{"formula": "diffusion of the Al self-interstitial along the coincidence interface of CoAl(110) with Si-terminated 3C-SiC(111)", "case": "matched at 8:11 surface cells, rotated by 12.4°, SiC strained by 3.1% and -3.3%", "xc": "DFT-r2SCAN", "remark": "this method missed its lab check; an idealized interface; metastable, as the host can rebuild around the defect; the host has moments that may be an artifact; not relaxed in its magnetic state; the defect's lowest form includes an antisite, and might come apart; the interface was relaxed in a higher electronic state", "segregation energy relative to the same defect in bulk CoAl (negative = favourable) [eV]": -5.13}